Q: What does r2SCAN+rVV10 give for initially bare hexagonal La2O3(0001) after adsorption of 0.8 HCl per nm² (1.20 nm² supercell) (remark: from a provisional projection)?
A: The ⟨ICOHP⟩ of intact O–La back bonds, before modification, surface O sites taking up 1 added H is -4.56 eV and the mean ICOHP of the intact O–La back bonds after modification, for surface O bonded to 1 added H is -2.78 eV.